Simulation summary

Sr$_6$AlInO$_2$ in Fm-3m | rSCAN | density of states within about 0.4 eV of the Fermi level: 0.654 states/eV per atom
InGa$_2$N$_2$As in P3m1, neutral indium on the arsenic site, periodic cell with 24 atoms | HSE | density of states within about 0.4 eV of the Fermi level: 0.066 states/eV per atom
Hf$_3$Cu$_6$Ga$_5$ in C2/m | BLYP | density of states within about 0.4 eV of the Fermi level: 0.412 states/eV per atom
PdAu2In in I-4m2, neutral In vacancy, 32-atom cell | HSE12s | density of states within about 0.4 eV of the Fermi level: 0.277 states/eV per atom
SrAu$_2$Ga$_2$ in P4/nmm, neutral gallium vacancy defect (5-fold site), periodic cell with 30 atoms | r²SCAN+SOC | density of states within about 0.4 eV of the Fermi level: 0.420 states/eV per atom
La$_3$Zn$_2$ in I4/mmm, substitutional yttrium on the lanthanum site (13-fold site), 1 in every 15 substituted | HSE | density of states within about 0.4 eV of the Fermi level: 0.761 states/eV per atom
GeSi6C in Pmm2, neutral Si vacancy (site 4 of 6), 32-atom cell | SCAN | density of states within about 0.4 eV of the Fermi level: 0.107 states/eV per atom
Rb$_2$NbF$_6$ in P-3m1, substitutional chlorine on the fluorine site, 1 in every 18 substituted | SG4 | density of states within about 0.4 eV of the Fermi level: 0.880 states/eV per atom
PtTe in R-3m, substitutional magnesium on the platinum site, 3.85% Mg doping | rVV10 (remark: doubtful: the k-mesh, or the interpolation on it, may be too coarse) | density of states within about 0.4 eV of the Fermi level: 0.510 states/eV per atom
TiV$_3$ in Fm-3m, neutral vanadium on the titanium site, periodic cell with 32 atoms | GGA-PBEsol | density of states within about 0.4 eV of the Fermi level: 1.739 states/eV per atom
WMo$_{11}$ in Immm, neutral tungsten on the molybdenum site (site 2 of 5), periodic cell with 24 atoms | HSE | density of states within about 0.4 eV of the Fermi level: 0.441 states/eV per atom
TaNb$_2$WS$_8$ in R3m | optB88-vdW | density of states within about 0.4 eV of the Fermi level: 0.533 states/eV per atom
MgTiPd in P4/nmm | r²SCAN+rVV10 (remark: doubtful) | density of states within about 0.4 eV of the Fermi level: 0.486 states/eV per atom
Ta6GeSe11 in P3, far pair | HSE06+D3(BJ) | density of states within about 0.4 eV of the Fermi level: 0.516 states/eV per atom
CaAuIn$_2$ in Cmcm, substitutional sodium on the calcium site, 1 in every 8 substituted | r²SCAN+SOC | density of states within about 0.4 eV of the Fermi level: 0.317 states/eV per atom
Pt5Ag3 in Cm, Fe substituting for Pt (site 1 of 3), 1 in 20 | GGA-PBEsol | density of states within about 0.4 eV of the Fermi level: 0.751 states/eV per atom | spin polarisation near the Fermi level: -4.90 % | net spin moment of the cell: 3.596 μB | largest spin moment on one atom: 3.202 μB
Zr$_5$NbCN$_5$ in P4/mmm, neutral zirconium vacancy defect (next to 1 C and 5 N), periodic cell with 48 atoms | HSE | density of states within about 0.4 eV of the Fermi level: 0.236 states/eV per atom
Co2AlSi2 in P-3m1, Ir substituting for Co, 1 in 18 | GGA-PBEsol | density of states within about 0.4 eV of the Fermi level: 0.328 states/eV per atom
W$_3$VSe$_5$Te$_3$ in Pm | DFT-LDA | density of states within about 0.4 eV of the Fermi level: 0.407 states/eV per atom
HfZrCS in P6$_3$mc, substitutional iodine on the sulfur site, 1 in every 8 substituted | r²SCAN (remark: doubtful) | density of states within about 0.4 eV of the Fermi level: 0.254 states/eV per atom
Y4Ir4Ga in C2/m, neutral Y vacancy (7-fold site), 27-atom cell | BEEF-vdW | density of states within about 0.4 eV of the Fermi level: 0.577 states/eV per atom
Ca$_2$AgIn$_8$ in P4/mmm, neutral indium self-interstitial, periodic cell with 44 atoms | HSE12 | density of states within about 0.4 eV of the Fermi level: 0.327 states/eV per atom
tetragonal SrCuO$_2$, substitutional lithium on the copper site, 1 in every 8 substituted | HSE (remark: doubtful: the cells may be in different spin or electronic states, so their differences needn't come from the stated change) | density of states within about 0.4 eV of the Fermi level: 0.123 states/eV per atom
Au$_2$InAl$_3$ in P-4m2, substitutional germanium on the indium site, 1 in every 4 substituted | r²SCAN+D3(BJ) | density of states within about 0.4 eV of the Fermi level: 0.268 states/eV per atom